When the (010) surface plane of LiSeAsS in Cm, #8 (10.6 Å film) is calculated with optB88-vdW (remark: doubtful: it includes the strain energy of another functional's geometry), the surface energy per unit area is 0.34 J/m2.
When the (0001) surface plane of Co2Ga2Sn in P-3m1, #164 (4.9 Å film) is calculated with r2SCAN, the DOS near E_F (about ±0.2 eV) is 0.596 states/eV per atom.
We ran HISS on neutral antisite In on the Hf sublattice in MgIn2HfO6 in R3, #146 (40-atom cell) and found that its computed largest spacing between adjacent energy levels near the Fermi level is 4.493 eV, its computed occupied-unoccupied gap is 0.000 eV, its total magnetization of the cell is 1 μB and its max. atomic spin moment m_s is 0.211 μB.
We ran r2SCAN on a Ga-for-In substitution (site 1 of 4) in a sheet of In4Se3S (12.5% Ga) and found that its CBM depth below vacuum is 4.30 eV.
We ran AM05 on neutral antisite Cu on the W sublattice (14-fold site) in W2RuCuAl4 in Pmm2, #25 (32-atom cell) and found that its DOS near E_F (about ±0.4 eV) is 0.468 states/eV per atom.
When the (11-20) surface plane of SrTiF6 in R-3m, #166 (7.2 Å film) is calculated with HSE06, the CBM depth below vacuum is 4.01 eV.
When a neutral Zr vacancy defect in ZrTi3C2S2 in P3m1, #156 (32-atom cell, from the pure elements) is calculated with r2SCAN+SOC, the defect formation energy is 4.42 eV.
When neutral interstitial F in Ga3Al3N5As in P3m1, #156 (48-atom cell, from the pure elements) is calculated with r2SCAN, the defect formation energy is -3.93 eV.